Calculated properties

Within LAK on r2SCAN geometries, an O atom (bonded to 1 In and 2 Ga; 3.26 Å from the defect) at an O vacancy (charge 0; the missing O was bonded to 2 In and 1 Ga; nearest metals Ga at 1.6 Å, In at 2.0 Å, In at 2.6 Å, In at 3.1 Å and In at 3.4 Å) in In-Ga-O in the amorphous phase (In:Ga at. ratio 2:1) (remark: such values missed their lab check; a learned potential made the glass) is found to have a quadrupole coupling C_Q of ¹⁷O of 4.37 MHz.
An O atom (bonded to 2 Ga and 1 Zn; 3.31 Å from the defect) at an O vacancy holding one H (charge +1; as H on metal; the missing O was bonded to 2 Ga and 2 Zn; nearest metals Ga at 1.8 Å, Ga at 2.1 Å, Zn at 2.4 Å, Zn at 2.4 Å and Zn at 3.5 Å) in Ga-Zn-O in the amorphous phase (Ga:Zn at. ratio 1:1) was studied in LAK on r2SCAN geometries (remark: such values missed their lab check; a learned potential made the glass), where its quadrupole coupling C_Q of ¹⁷O equals 5.03 MHz.
Within HSE06 on r2SCAN geometries, an O atom (bonded to 2 Ga and 2 Zn; to 1 Ga and 2 Zn without the defect; 2.61 Å from the defect) at interstitial H (charge -1; as H on metal; nearest metals Zn at 1.7 Å, Ga at 1.7 Å, Zn at 2.7 Å, Zn at 3.0 Å and Zn at 3.1 Å) in Ga-Zn-O in the amorphous phase (Ga:Zn at. ratio 1:2) (remark: such values missed their lab check; a learned potential made the glass; usually not the lowest form at this charge) is found to have a quadrupole coupling C_Q of ¹⁷O of 0.76 MHz.
An O atom (bonded to 1 In and 3 Zn; 3.11 Å from the defect) at an O vacancy (charge 0; the missing O was bonded to 2 In and 2 Zn; nearest metals In at 1.8 Å, Zn at 1.8 Å, Zn at 2.5 Å, In at 2.7 Å and Zn at 3.1 Å) in amorphous In-Zn oxide (In:Zn = 1:2) was studied in HSE06 on r2SCAN geometries (remark: such values missed their lab check; a learned potential made the glass), where its quadrupole coupling C_Q of ¹⁷O equals -3.30 MHz.
An O atom (bonded to 3 Ga; 1.62 Å from the defect) at an O vacancy holding two H (charge +2; as one H on metal and a hydroxyl; the missing O was bonded to 2 In and 1 Ga; nearest metals Ga at 1.9 Å, In at 2.3 Å, In at 2.4 Å, In at 3.4 Å and Ga at 3.5 Å) in In-Ga-O in the amorphous phase (In:Ga at. ratio 1:2) was studied in LAK on r2SCAN geometries (remark: such values missed their lab check; a learned potential made the glass; includes a lasting rearrangement of the glass), where its quadrupole coupling C_Q of ¹⁷O equals 3.37 MHz.
An O atom (bonded to 4 In at 2.08 to 2.43 Å) in amorphous indium gallium zinc oxide with an atomic ratio of In:Ga:Zn = 2:3:1 (pristine, quenched model 5) was studied in r2SCAN with semicore states (remark: such values missed their lab check; a learned potential made the glass), where its quadrupole coupling C_Q of ¹⁷O equals 2.79 MHz.
An O atom (bonded to 3 In and 1 Zn at 2.04 to 2.26 Å) in amorphous In-Ga-Zn oxide (In:Ga:Zn = 3:2:1) (defect-free, quenched sample 6) was studied in LAK on r2SCAN geometries (remark: such values missed their lab check; a learned potential made the glass; the sign means little, as η is near 1), where its quadrupole coupling C_Q of ¹⁷O equals 1.85 MHz.
An O atom (bonded to 4 Zn; 2.77 Å from the defect) at an O vacancy holding one H (charge +1; as H on metal; the missing O was bonded to 4 Zn; nearest metals Zn at 1.9 Å, Zn at 2.0 Å, Zn at 2.0 Å, Zn at 2.4 Å and Zn at 3.1 Å) in Ga-Zn-O in the amorphous phase (Ga:Zn at. ratio 1:5) was studied in r²SCAN (remark: such values missed their lab check; a learned potential made the glass), where its quadrupole coupling C_Q of ¹⁷O equals -2.67 MHz and its field-gradient asymmetry η equals 0.61.